DFT results

[RPBE//rev-vdW-DF2] reaction Ir(CH2CHCHCH2)(Cp)* + O* → Ir(cyclo[CCHCHCHCH])(CH2CHCHCH2)* + OH* on Ir(111) (remark: this method puts whole depositions too far uphill): reaction energy (each species adsorbed separately) = -1.52 eV
[r2SCAN+rVV10//rev-vdW-DF2] H-transfer step from adsorbed CH2NH to the Ru(10-15) surface, CH2NH* → CH2N* + H* (remark: not checked against measurements): reaction energy (each species adsorbed separately) = -0.40 eV
[rev-vdW-DF2//r2SCAN+rVV10] pristine Cu(111) surface, reaction SiH2Cl* → SiH2* + Cl* (further dissociation; following SiH2Cl2 → SiH2Cl* + Cl*; the grafted Si is bonded to three Cu of the surface), 0.88 nm² surface cell (remark: not checked against measurements): reaction energy = 0.17 eV
[rev-vdW-DF2//r2SCAN+rVV10] α-cristobalite SiO2(101) with a single-silanol density of 4.9 nm⁻², reaction O-SiI3* + H → O-SiI2* + HI (ligand's removal by a hydrogen atom; following O-H* + SiI4 → O-SiI3* + HI; the grafted Si is bonded to one O of the surface), 1.63 nm² supercell (remark: not checked against measurements): reaction energy (from the separated reactants to the separated products) = -0.28 eV, reaction energy (from the separated reactants to the adsorbed products, before desorption) = -0.64 eV, desorption energy of the gaseous product = 0.36 eV